First-principles data

Formula  Space group  Case  Functional  Remark  Surface formation energy [J/m2]
(10-11)-oriented hexagonal Ni3GaSn2 surface  P6/mmm  spin-restricted  r2SCAN  -  1.1
Pt31MoS32  Imm2  (121) surface  r2SCAN  may be polar  1.2
(010)-oriented triclinic MgMo3S4 surface  P-1  -  r2SCAN+rVV10  -  0.6
Zr5RuSb2  Pbcn  (010) surface  PBEsol  -  1.4
(010)-oriented wurtzite-derived Zn2PN3 surface  -  -  r2SCAN+rVV10  -  1.8
(211)-oriented B2 ScAg surface  Pm-3m  -  r2SCAN  -  1.4
(10-1)-oriented monoclinic Y6C2N surface  C2/m  -  r2SCAN+D4  -  1.3
(11-20)-oriented hexagonal Lu2Rh9B6 surface  P6/mmm  -  r2SCAN  -  2.1